ferroelectric o-phase (Pca21) ZrO₂ (001) layer between two grounded N-terminated ZrN (111) contacts, 8 cation planes thick, rock-salt ZrN strained to fit the film, single domain, polarization counted from cubic fluorite, at the interface that the polarization points away from / r²SCAN+rVV10 (remark: not checked against measurements; the electrode is strained by up to 6.2%; an electrode reconstructed; an interface reacted; the film reconstructed here) / interfacial density of contacts between film Zr and electrode Zr atoms 17.5 per nm² / minimum separation between Zr atoms of the film and Zr atoms of the electrode 3.30 Å / average Zr(film)–Zr(electrode) contact distance 3.69 Å